First-principles data

We ran PET-OMAD-S (machine-learned potential) on ordered In0.5Ga0.5Sb (Cm) ((100)-plane biaxial strain: -2.4%) and found that its strain energy Es is 10.98 meV atom⁻¹ and its average in-plane stress (tensile positive) is -2.383 GPa.
We ran PET-OMAD-S (machine-learned potential) on NbWAsP3 (Cm) (+2.4% biaxial strain in the (001) plane) and found that its strain energy Es is 15.15 meV atom⁻¹ and its average in-plane stress (tensile positive) is 6.299 GPa.
When ordered FeGe0.25Si0.75 (R3) ((0001)-plane biaxial strain: +1%) is calculated with PET-OMat-S (machine-learned potential), the strain energy Es is 2.834 meV atom⁻¹ and the average in-plane stress (tensile positive) is 3.943 GPa.
When Li2InPb (Fm-3m) (+2% biaxial strain in the (001) plane) is calculated with GGA-PBEsol, the strain energy Es is 2.128 meV atom⁻¹ and the average in-plane stress (tensile positive) is 0.818 GPa.
We ran rigid-ion Morse (force field) on ordered Ge0.5Si0.5O2 (I41md) ((001)-plane biaxial strain: +0.5%) and found that its strain energy Es is 0.611 meV atom⁻¹ and its average in-plane stress (tensile positive) is 2.168 GPa.
We ran GGA-PBE on ordered AlSe0.5S0.5 (Pmn21) (uniaxial [100] strain of +0.8%) and found that its strain energy Es is 0.377 meV atom⁻¹ and its uniaxial stress (+ tensile, − compressive) is 0.623 GPa.
When Ag3Cu3Sn2 (Amm2) ((001)-plane biaxial strain: -1.6%) is calculated with PET-OMat-S (machine-learned potential), the strain energy Es is 2.244 meV atom⁻¹ and the average in-plane stress (tensile positive) is -1.311 GPa.
When InAlO3 (R32) ((11-20)-plane biaxial strain: -0.75%) is calculated with GGA-PBE, the strain energy Es is 1.327 meV atom⁻¹ and the average in-plane stress (tensile positive) is -2.397 GPa.